Simulation summary

When MgZr4C2Bi in P-6m2 is calculated with r2SCAN, the lightness in the CIE L*a*b* color space is 75, the CIE 1976 a* coordinate is 1, the b* coordinate in CIELAB colour space is 9 and the C*$_{ab}$ is 9. When CaMgPt4 in F-43m is calculated with r2SCAN, the lightness in the CIE L*a*b* color space is 80, the CIE 1976 a* coordinate is 0.00, the b* coordinate in CIELAB colour space is 1 and the C*$_{ab}$ is 1. We ran r2SCAN on tetragonal BaMgGaGe$_{2}$ in I$\bar{4}$m2 and found that its lightness in the CIE L*a*b* color space is 77, its CIE 1976 a* coordinate is -3, its b* coordinate in CIELAB colour space is -6 and its C*$_{ab}$ is 6. We ran r²SCAN+U on Sr2NiRuO6 in Fm-3m and found that its lightness in the CIE L*a*b* color space is 66, its CIE 1976 a* coordinate is -5, its b* coordinate in CIELAB colour space is -4 and its C*$_{ab}$ is 7. We ran r2SCAN on tetragonal Ca$_{2}$PdZn$_{7}$ in P$\bar{4}$m2 and found that its lightness in the CIE L*a*b* color space is 92, its CIE 1976 a* coordinate is -1, its b* coordinate in CIELAB colour space is 10 and its C*$_{ab}$ is 10. We ran r2SCAN on L21 Co$_{2}$MnAl and found that its lightness in the CIE L*a*b* color space is 74, its CIE 1976 a* coordinate is 0.00, its b* coordinate in CIELAB colour space is -8 and its C*$_{ab}$ is 8. We ran r2SCAN on tetragonal TiS in I4$_{1}$md and found that its lightness in the CIE L*a*b* color space is 73, its CIE 1976 a* coordinate is 2, its b* coordinate in CIELAB colour space is 5 and its C*$_{ab}$ is 6. When CaSc3Ru2 in P4/mmm is calculated with r2SCAN, the lightness in the CIE L*a*b* color space is 74, the CIE 1976 a* coordinate is -1, the b* coordinate in CIELAB colour space is 9 and the C*$_{ab}$ is 9. We ran r²SCAN+rVV10 on monoclinic Co$_{3}$IrSe$_{8}$ in C2/m and found that its lightness in the CIE L*a*b* color space is 74, its CIE 1976 a* coordinate is 0.00, its b* coordinate in CIELAB colour space is 1 and its C*$_{ab}$ is 1. We ran r²SCAN+rVV10 on rhombohedral La$_{2}$SeCl$_{2}$ in R$\bar{3}$m and found that its lightness in the CIE L*a*b* color space is 62, its CIE 1976 a* coordinate is 3, its b* coordinate in CIELAB colour space is 7 and its C*$_{ab}$ is 8. When orthorhombic Mg$_{6}$Rh$_{5}$Bi in Immm is calculated with r2SCAN, the lightness in the CIE L*a*b* color space is 83, the CIE 1976 a* coordinate is 0.00, the b* coordinate in CIELAB colour space is 9 and the C*$_{ab}$ is 9. When Y3Cu2In4 in C2/m is calculated with r2SCAN, the lightness in the CIE L*a*b* color space is 74, the CIE 1976 a* coordinate is 2, the b* coordinate in CIELAB colour space is 2 and the C*$_{ab}$ is 3. When monoclinic Ge$_{5}$Te$_{6}$ in C2/m is calculated with r²SCAN+rVV10, the lightness in the CIE L*a*b* color space is 85, the CIE 1976 a* coordinate is 0.00, the b* coordinate in CIELAB colour space is -1 and the C*$_{ab}$ is 1. We ran r2SCAN on IrSe2 in Pnma and found that its lightness in the CIE L*a*b* color space is 73, its CIE 1976 a* coordinate is 0.00, its b* coordinate in CIELAB colour space is -1 and its C*$_{ab}$ is 1. When hexagonal MnFeSi in P$\bar{6}$2m is calculated with r2SCAN, the lightness in the CIE L*a*b* color space is 79, the CIE 1976 a* coordinate is 0.00, the b* coordinate in CIELAB colour space is 2 and the C*$_{ab}$ is 2. When MgPdPt in Pnma is calculated with r2SCAN, the lightness in the CIE L*a*b* color space is 81, the CIE 1976 a* coordinate is 1, the b* coordinate in CIELAB colour space is 4 and the C*$_{ab}$ is 4.